r2SCAN run on Ir3Co5Ni2 (P3m1, no. 156), Au replacing Ir (Au_Ir) (next to 9 Ir and 3 Ni), doped with 11.1% gold finished: electronic density of states near the Fermi level (within about 0.4 eV) = 0.944 states/eV per atom, spin polarization P close to the Fermi level = -41.52 %, total magnetization of the cell = 35.56 Bohr magnetons, maximum spin magnetic moment on a single atom = 2.076 Bohr magnetons
r2SCAN run on Li6NCl3 (P-3m1, no. 164), (11-20)-oriented surface, film thickness 7.2 Å finished: calculated band gap = 2.07 eV